Computed values

## 2×1-reconstructed Si(100) slab with both atoms of every dimer singly Cl-terminated, surface Si atom (bonded to 4 Si; 3.2 Å below the surface's top heavy atom; one of 8 alike)
r²SCAN+rVV10 results
min. Si-Si bond distance: 2.35 Å
max. Si-Si bond distance: 2.37 Å

## fluorine-doped silicate glass (SiOF) with 7 at% F (Si36F8O68 supercell), reaction Si-F + HBr → Si-Br + HF of one molecule with one Si-F bond, at one 1.57 Å bond picked as typical, with the attacked Si bonded to 1 F and 3 O, and the leaving F to 1 Si
r²SCAN+rVV10 results
remark: not checked against measurements; the glass is a bond-switching model
initial-state energy (molecule next to the bond) referenced to the free gas and the bare glass: -0.41 eV

## 4H-SiC, Au_Si, on the hexagonal site of Si, net spin 2 μB at charge -1 and 1 μB at charge -2
HISS results
ΔQ in the one-dimensional configuration coordinate diagram (-1/-2): 1.21 amu^½ Å
maximum atomic displacement between charge states -1 and -2: 0.07 Å

## dipolar dissociation (DD) channel e⁻ + Si(SiH3)Cl3 → Cl⁻ + [Si(SiH3)Cl2]⁺ + e⁻ (gas phase)
r²SCAN-D4//ωB97X-D3(BJ) results
remark: not checked against measurements
thermodynamic threshold energy at 0 K: 8.31 eV

## amorphous InGaZnO4 with 6.9 OH per nm², F atom (in F6Mo; bonded to Mo; one of 3 alike) of reacted MoF6 (turned into F6MoO (with O from the slab, on In and Zn)), coverage 0.86 per nm²
r²SCAN ΔSCF on r²SCAN+rVV10 geometries results
remark: not checked against measurements; one small patch, and a learned potential made the glass; the surface is metastable, as it has a lower form; other products may be lower; less sure, as electrons probably drifted into a level that the hole pulls down
F 1s binding energy shift relative to F bonded to Mo in gas-phase MoF6: -3.26 eV
F 1s core-level shift minus its initial-state part, relative to F bonded to Mo in gas-phase MoF6: -1.12 eV

## OH-terminated amorphous SiO2 (4.1 OH nm⁻²), reaction O-[C4H12NSi]* + RuCp2 → O-Ru(C5H5)* + [C4H12NSi]C5H5 (RuCp2 = bis(cyclopentadienyl)ruthenium) at a full inhibitor layer of bis(dimethylamino)dimethylsilane (bound by SiMe2(NMe2)2 + H* → SiC4H12N* + C2H7N; 2.1 per nm²), less one molecule per cell,, 1.45 nm² cell, gas at 10 Pa
transition-state theory on rev-vdW-DF2//r²SCAN+rVV10 results
remark: not checked against measurements; a higher saddle may lie on the way; from a constrained structure, not a true saddle; one patch of a glass that a learned potential made; the reference layer relaxed to a lower form; the slab has a lower form; with estimated vibrations
log10 k_fwd (k_fwd in s⁻¹, adsorbed reactant) at 250 °C: -22.8

## tetragonal (P42/nmc) Hf0.5Zr0.5O2 with Ge on 6.25% of the cation sites, clamped to the polar phase's (001) plane at -2% biaxial strain, in its own lowest orientation, one quasi-random Hf15Zr15Ge2O64 cell
LDA results
remark: not checked against measurements
minimum pseudocubic lattice parameter: 4.877 Å
intermediate pseudocubic lattice parameter: 5.058 Å
long-axis lattice parameter of the pseudocubic cell: 5.110 Å

## rearranged F-containing amorphous Al2O3 after adsorption of 1.8 HF/nm², reaction HF(g) → HF(surface, split or whole), 1.11 nm² cell
RPBE//r²SCAN+rVV10 results
remark: not checked against measurements; a rebuilt layer, which a real surface needn't reach; one patch of a glass that a learned potential made
mean energy of reaction for building up this coverage from zero: -1.06 eV
ΔE_r averaged over the coverage interval starting at 0.9 nm⁻² and ending at this coverage: -0.86 eV

## LuAu2In (space group Fm-3m), r2SCAN structure
LAK + Boltzmann transport with a constant mean free path results
remark: the same calculation in r2SCAN missed its lab check; the mean Hall coefficient's sign depends on the scattering that is assumed
low-field ordinary Hall constant at 295 K (positive if hole-like): 0.943 ×10⁻¹⁰ m³/C

## the gas-phase reaction Ta(NEtMe)5 + H2O → Ta(NEtMe)4(OH) + HNEtMe
ωB97M-V//PBE0-D3(BJ) results
remark: not checked against measurements
reaction enthalpy ΔH_r at T = 298 K: -49.2 kJ mol⁻¹
Gibbs free energy of reaction at 298 K and 1 bar: -68 kJ mol⁻¹
Gibbs free energy of reaction at 500 K and 1 bar: -79 kJ mol⁻¹
Gibbs free energy of reaction at 700 K and 1 bar: -90 kJ mol⁻¹

## gaseous Mo(iPrCp)2, name: bis(isopropylcyclopentadienyl)molybdenum
binary-encounter-Bethe (BEB) theory on Hartree-Fock orbitals with an ωB97M-V threshold results
remark: not checked against measurements; Hartree-Fock's electronic state may differ from DFT's
electron-impact total ionization cross section (TICS) at 50 eV: 40.5 Å²
electron-impact total ionization cross section (TICS) at 70 eV: 42.8 Å²
electron-impact total ionization cross section (TICS) at 100 eV: 41.5 Å²
electron-impact total ionization cross section (TICS) at 200 eV: 32.8 Å²
electron-impact total ionization cross section (TICS) at 500 eV: 19.2 Å²
electron-impact total ionization cross section (TICS) at 1000 eV: 11.6 Å²

## the aqueous cleavage of the Y-O bond of Y(OH)2(H2O)-OY(OH)2(H2O) (a cluster model of Y2O3) by HF, 3 further explicit waters, etchant at 1 mol/L, a path on which the metal first binds the new group
ωB97M-V/SMD//B3LYP-D4 results
remark: this method missed its lab check; the change with temperature is unreliable; the metal has fewer neighbors than in many solids, so may react far more easily than its film; the metal may hold too few waters; ωB97M-V's barriers on metals are below measured ones; forms with a further bridge, which can be much lower, were left out
Gibbs energy of activation at 80 °C taken as the largest increase from the reactants or any preceding minimum: 41.7 kJ mol⁻¹
log₁₀(k_TST/s⁻¹) per bond (80 °C, [etchant] = 1 M): 6.7

## hcp-Ru STGB (10-11)[1-210] with Ag solute, most stable site, one solute atom per 0.66 nm²
r2SCAN results
solute-to-nearest-Ru distance for the Ag solute: 2.65 Å
Bader charge of the Ag solute: -0.09 e
Voronoi cell volume of the Ag solute: 14.9 Å^3

## c-BAs, F_As, neutral, F relaxed off the site, 1e20 defects/cm³, 300 K, relaxation-time approximation
PBEsol (partly with r²SCAN force constants) + T-matrix and Boltzmann transport results
remark: the same calculation in r2SCAN missed its lab check; from a small supercell, whose images affect the defect strongly
frequency up to which the spectral thermal conductivity integrates to 50% of κ_lat: 1.7 THz
phonon mean free path ℓ at which the normalised accumulated κ is 50%: 800 nm

## brookite TiO2 with 4 In for Ti and 2 O vacancies in 8 formula units, lowest arrangement found, stress-free
HSE06 on r²SCAN+rVV10 geometries results
remark: the same calculation in r2SCAN+rVV10 missed its lab check; the rutile cell is probably only metastable; the brookite cell is probably only metastable; the brookite cell is partly reconstructed; these methods wrongly put other TiO2 phases below rutile; the brookite cell's phonons weren't tested
ΔE vs. rutile: -168.3 meV per formula unit

## tetragonal (P42/nmc) Hf0.5Zr0.5O2 with Ge on 6.25% of the cation sites and uncompensated vacancies on 3.12% of the O sites, stress-free, one quasi-random Hf15Zr15Ge2O62 cell
PBEsol results
remark: the same calculation in r2SCAN+rVV10 missed its lab check
total energy relative to the ferroelectric orthorhombic phase (Pca21): 9.5 meV per formula unit

## uncovered Cu(111) vs. NH2/NH-terminated amorphous Si3N4 (4.3 and 4.3 per nm² respectively), initial uptake of tetrakis(tert-butoxo)hafnium after the inhibitor butanethiol (100 Pa; a layer with a one-molecule gap in each cell wherever it stays), precursor at 10 Pa
transition-state theory on rev-vdW-DF2//r²SCAN+rVV10 (no better than guessing on published processes) results
remark: this method missed its lab check on sticking probabilities; first steps on ideal surfaces, not a film's selectivity; one patch of a glass that a learned potential made; the slab has a lower form; this approach missed its lab check on selectivity; uptake on Cu(111) may be too high
log10 of the ratio of the uptake rate on Cu(111) to that on Si3N4 at 150 °C: -27.9
log10 of the ratio of the uptake rate on Cu(111) to that on Si3N4 at 250 °C: -22.3

## SiClF2* dissociation to SiF2* and Cl* on C54-phase TiSi2(131) with mixed Si/Ti termination (indexed with a < b < c)
rev-vdW-DF2 results
remark: this method missed its lab check
E_TS − E_IS, with the adsorbed reactant as initial state: 0.00 eV

## HfNI on Hf/N-terminated HfN(100)
rev-vdW-DF2 results
remark: the program warned about an electronic state
d(Hf_ads–N_surf), shortest: 2.09 Å
shortest hafnium-hafnium bond from adsorbate to surface: 2.98 Å
d(I_ads–Hf_surf), shortest: 3.07 Å
d(N_ads–Hf_surf), shortest: 1.96 Å
length of the Hf–I bond in the adsorbed state: 2.96 Å
length of the Hf–N bond in the adsorbed state: 1.91 Å

## cubic Al (space group Fm-3m, cubic), freestanding 1.84 nm thick membrane with (111) surface orientation, made, 8 atomic layers
r2SCAN results
remark: not checked against measurements
energy per atom relative to the bulk crystal at 0 K: 0.100 eV per atom
surface excess energy based on nominal area at 0 K: 0.93 J/m2

## S at the Σ3 (112) coherent twin (symmetric tilt about [1-10]) in bcc Mo, substituting for Mo, 1.37 solute atoms per nm²
PBEsol + Landauer transport results
remark: the same calculation in r2SCAN missed its lab check on pure metals' clean boundaries; may not be converged
solute-induced increase in specific grain boundary resistance: 0.1 fΩ m²
AR: 0.748 fΩ m²
R̄: 48.1 %
areal Landauer conductance: 0.6433 ×10¹⁵ S/m²

## breaking of the In-O bond in a cluster model of In2O3, InF2(H2O)-OIn(OH)2(H2O), on reaction with HF2⁻ in the aqueous phase, 3 further explicit waters, etchant at 1 mol/L, a path on which the metal first binds the new group
LC-ωPBE-D3(BJ)/SMD//B3LYP-D4 results
remark: this method missed its lab check; includes the metal's uptake of water; the metal may hold too few waters; forms with a further bridge, which can be much lower, were left out
reactant-complex free energy at 25 °C, referenced to the free reactants: -49.1 kJ mol⁻¹
G_rel of the 1st TS (forming In–F bond, 25 °C, zero at separated reactants): -33.6 kJ mol⁻¹
free-energy difference at 25 °C (first intermediate, with the bond intact and a non-water entering group attached to the metal, minus separated reactants): -81.8 kJ mol⁻¹
ΔG_TS2 relative to the free reactants (In-F bond forming, T = 25 °C): -42.0 kJ mol⁻¹
free energy of intermediate 2, with the bond unbroken and a new non-aqua ligand on the metal centre, relative to the isolated reactants at 25 °C: -88.2 kJ mol⁻¹
free energy at 25 °C of the third activated complex (cleavage of the In-O bond) with the separated reactants taken as zero: -37.5 kJ mol⁻¹

## TiH(NH)(ads) → Ti(NH)(ads) + H(ads) on TiN(100) with mixed N/Ti termination
RPBE//rev-vdW-DF2 results
E_TS − E_IS, with the adsorbed reactant as initial state: 1.54 eV

## polar orthorhombic (Pca21) Hf0.5Zr0.5O2, (111) film at 0% biaxial strain, one quasi-random Hf16Zr16O64 cell, uniform polarization reversal with the polar and spacer layers swapping roles
r²SCAN+rVV10 results
remark: not checked against measurements
½ΔP on switching, c-axis component: 53.8 μC/cm2
P_s (⊥ film plane): 31.4 μC/cm2